HSE predicts that V_O–N complex near the a-HfO₂/a-In₂O₃ interface (within non-crystalline HfO₂, 1.0 Å from interface no. 1) (remark: one site in one model; shallow levels aren't counted; includes a wider rearrangement of the stack) has a stable charge with the Fermi level at the VBM of amorphous In2O3 of 4 e and a stable charge with the Fermi level at the CBM of amorphous In2O3 of -1 e.